First-principles data

formula & space group & case & theory & remark & result \\
\hline
(CH3)3CN ligand loss from Mo((CH3)3CN)(NH2)* to give Mo(NH2)* and (CH3)3CN* on the Mo/N-terminated β-Mo2N(001) surface & - & - & rev-vdW-DF2 & this method missed its lab check; the program warned about an electronic state & E_a from the adsorbed reactant 1.61 eV \\
amorphous mixed oxide of indium, gallium and zinc in the atomic proportions 2:3:1 & - & O atom (neighbours Ga at 1.80 Å (which has 4 O), Ga at 1.98 Å (5 O), In at 2.16 Å (4 O); 3.56 Å from the defect) at an O vacancy (charge +1; the missing O was bonded to 1 In, 1 Ga and 1 Zn; nearest metals Ga at 1.7 Å, Zn at 2.0 Å, In at 2.1 Å, In at 3.2 Å and Zn at 3.5 Å) & LAK on r2SCAN geometries & a learned potential made the glass; this form is never the stable one in HSE06 & local s spin magnetization inside the PAW sphere 0.003 electrons; p-projected spin density integrated over the atomic PAW sphere 0.046 electrons \\
aqueous species Bi(NH3)2(OH)(H2O)3²⁺ & - & roughly octahedral, singlet & B3LYP-D4/C-PCM with 12 explicit outer waters & - & average Bi–NH3 bond length 2.396 angstrom; mean bond length ⟨Bi–OH⟩ 2.193 angstrom; average bismuth–water bond length 2.655 angstrom; number of hydrogen bonds donated to outer-sphere water molecules 9; hydrogen-bond number N_HB (donor: outer waters, acceptor: solute) 5 \\
CHCHCO* dissociation to CCHCO* + H* at the (0001) surface of cobalt & - & - & rev-vdW-DF2 & not checked against measurements & reaction energy for separately adsorbed reactants and products 0.02 eV \\
Si-substituted RuAl(100) (Al-terminated, one Al → Si, site depth 5.8 Å) & - & - & rev-vdW-DF2 & - & h_Si above the clean-surface top atomic plane -5.80 angstrom; shift of Si from its lattice site 0.01 angstrom; shortest d(Si–Ru) 2.53 angstrom; shortest d(Si–Al) 2.98 angstrom; Bader net atomic charge Q(Si) 0.61 e; maximum displacement of the host atoms 0.06 angstrom \\
beta-Ga2O3 & - & tungsten substitutional on gallium (W_Ga), 4i site, CN = 6 (O), d_avg = 2.00 Å, each μ equal to that of the pure element & hybrid DFT (HSE06) & a hybrid suits this metal reservoir poorly; not checked against measurements & formation energy ΔE_f with the Fermi level at the center of the bandgap -0.22 eV; most stable charge state with the Fermi level at midgap 2 e; charge-state +3 formation energy (E_F at the VB maximum) -6.33 eV; charge-state +2 formation energy (E_F at the VB maximum) -4.45 eV; charge-state +1 formation energy (E_F at the VB maximum) -1.47 eV; charge-state 0 formation energy (E_F at the VB maximum) 2.57 eV \\
otherwise clean germanium (001)-(2×1) surface & - & reaction Cl* + H* → HCl(g) (recombinative desorption) at neighbouring atoms of two dimers in one row (Ge-Cl and Sn-H), surface cell area 2.56 nm² & r2SCAN+rVV10 & - & d(Cl–H) at the TS (bond formed) 1.57 angstrom; d(Sn–H) at the TS (bond cleaved) 2.04 angstrom; d(Ge–Cl) at the TS (bond cleaved) 2.47 angstrom; lower bound on the imaginary vibrational wavenumber of the transition state 539 cm^-1 \\
4H-SiC & P63mc & Cu on Si's site, on the hexagonal site of Si, net spin 1 μB at charge -2 and 0 μB at charge -3 & hybrid DFT (HSE06) & - & (3−/2−) CTL above the VBM 2.76 eV; (3−/2−) CTL below the CBM 0.38 eV \\
surface step MoO(OH)* + H* → MoO* + H2O* on the (111) face of molybdenum & - & - & RPBE//rev-vdW-DF2 & the saddle is only one stage's, and another may be higher; DFT didn't follow the whole path & barrier height from the separately adsorbed reactants 2.03 eV \\
anatase TiO2 with 1 Ba for Ti and 2 interstitial H in 16 formula units & - & lowest arrangement found, stress-free, space group C2, the ideal anatase cell's axes a ≤ b, single domain at 0 K and fixed strain & DFT (LDA) & the same calculation in r2SCAN+rVV10 missed its lab check & effective k value along b over ±1 MV/cm 37.8; electric-field-induced polarisation at 1 MV/cm along the stiffer of +b and −b 3.26 μC/cm²; stored energy density U under an electric field of 1 MV/cm in the less polarizable sense along b 1.63 J/cm³; P_ind along b at 1 MV/cm (softer field polarity) 3.27 μC/cm²; volumetric capacitive energy density at 1 MV cm⁻¹ along b, for the field sign giving the larger induced polarization 1.63 J/cm³ \\
clean MgO(100) slab & - & C atom (bonded to 3 H and N; one of 6 alike) of intact adsorbed ZrCp(NMe2)3, areal coverage of 0.71 per square nanometer & HSE06 ΔSCF on r2SCAN+rVV10 geometries & its lab check passed, but had no case like this; a bond of the surface opens & binding energy E_b of the carbon 1s level with respect to the vacuum level of the surface without adsorbates (calibrated to one measured line) 290.03 eV \\
amorphous gallium zinc oxide with an atomic Ga:Zn ratio of 1:1 & - & Zn atom (bonded to 4 O at 1.95 to 2.11 Å), quenched structure 2, no defects & DFT (r2SCAN) & such values missed their lab check; a learned potential made the glass & ⁶⁷Zn NQCC (C_Q) -22.5 MHz; asymmetry η_Q of the quadrupole coupling tensor 0.74 \\